With PBEsol, we obtain for grain boundary diffusion of Au along the Σ5 (210)[001] symmetric tilt grain boundary in fcc Rh (remark: the same calculation in r2SCAN missed its lab check) an energy of substitutional Au relative to the lowest-energy Au configuration there of 0.00 eV, an energy of the Au–vacancy complex on Rh sites above the most stable Au configuration there of 1.10 eV and an energy of the Au interstitial/interstitialcy relative to the lowest-energy Au configuration there of 1.27 eV.